Calculated properties

Within r2SCAN+rVV10, KCdAs (P4/nmm) is found to have an averaged effective mass of the heavier carrier type (electron or hole) of 0.50 m_e.